Calculated properties

According to GGA-PBEsol, the InSc8S4 (1 0 1) surface (space group I4/m) (thickness t = 3.4 Å) has a workfunction of 3.16 eV.